Compound & Case & Functional & Remark & Result \\
\hline
gas-phase ion-pair formation e⁻ + WF5(OEt) → WF4(OEt)⁺ + F⁻ + e⁻ & - & PBE0-D3(BJ)//ωB97X-D3(BJ) & not checked against measurements & thermochemical threshold energy at 0 K 9.37 eV \\
amorphous InGaZnO4 of low density (5.53 g/cm³) & O atom (bonded to 1 In, 1 Ga and 1 Zn; 3.21 Å from the defect) at an O vacancy holding two H (charge +2; as one H on metal and a hydroxyl; the missing O was bonded to 2 In and 2 Zn; nearest metals In at 1.9 Å, In at 2.1 Å, Zn at 2.4 Å, Zn at 3.1 Å and Ga at 3.6 Å) & LAK on r²SCAN geometries & such values missed their lab check; a learned potential made the glass; the sign means little, as η is near 1 & quadrupole coupling C_Q of ¹⁷O -3.37 MHz \\